Computed values

CuZrSiAs (102) surface in P4/nmm, #129 by DFT-r2SCAN → surface energy σ 1.35 J m-2
BiRhSb (100) surface in P2_1/c, #14 by RPBE → surface energy σ 0.54 J m-2
WGa16Te8Se31 (10-1) surface in Cm, #8 by DFT-r2SCAN (remark: may be polar) → surface energy σ 0.20 J m-2
CoNd2Ge2 (001) surface in C2/m, #12, spin-unpolarized by DFT-PBEsol → surface energy σ 1.03 J m-2
BiPd2Te (10-11) surface in P-6m2, #187 by DFT-r2SCAN → surface energy σ 0.65 J m-2
antiperovskite SnPr3N (210) surface by DFT-r2SCAN → surface energy σ 1.04 J m-2
corundum-type dititanium trioxide (11-23) surface in R-3c, #167 by r2SCAN+rVV10 → surface energy σ 1.80 J m-2
Al27Cu9As17PSe18 (100) surface in Pmm2, #25 by DFT-r2SCAN (remark: may be polar) → surface energy σ 0.73 J m-2
Ag17Pt9Ge (10-17) surface in R3m, #160 by DFT-r2SCAN → surface energy σ 1.22 J m-2
LiCuIn2Se4 in I-4, (110) surface by r2SCAN+rVV10 → surface energy σ 0.91 J m-2
Sc2NbCrC3 in Cmcm, (010) surface, no spin by DFT-r2SCAN → surface energy σ 1.82 J m-2
CuSr2F6 (100) surface in Cmce, #64 by r2SCAN+U+rVV10 (remark: may be polar) → surface energy σ 2.20 J m-2
Cu4KSe2 (11-23) surface in R-3m, #166 by DFT-r2SCAN → surface energy σ 0.26 J m-2
Ag2PbP2O7 in P-1, (010) surface by DFT-r2SCAN (remark: perhaps lowered by a distortion) → surface energy σ 0.38 J m-2
arsenopyrite-type rhodium diantimonide (010) surface by DFT-r2SCAN → surface energy σ 1.04 J m-2
Mg4Cu8Ge4Te15S (10-1) surface in Cm, #8 by DFT-r2SCAN (remark: may be polar) → surface energy σ 0.42 J m-2
CaGe (010) surface in Cmcm, #63 by DFT-PBEsol → surface energy σ 0.53 J m-2
Hf2CdN in P63/mmc, (10-12) surface by DFT-r2SCAN → surface energy σ 1.81 J m-2
ZnNiY (201) surface in Pnma, #62, spin-unpolarized by DFT-r2SCAN → surface energy σ 1.42 J m-2
Pd3NiCaO8 (0001) surface in R-3m, #166 by DFT-r2SCAN (remark: may be polar) → surface energy σ 1.10 J m-2
CoCu16La7O32 (11-1) surface in P1, #1 by DFT-r2SCAN → surface energy σ 1.31 J m-2
Ti2Ni3Si in P63/mmc, (11-21) surface, no spin by DFT-PBEsol → surface energy σ 2.62 J m-2
α-copper diarsenate (010) surface by DFT-r2SCAN → surface energy σ 0.63 J m-2
Co2GaGe in Fm-3m, (331) surface by DFT-r2SCAN → surface energy σ 1.36 J m-2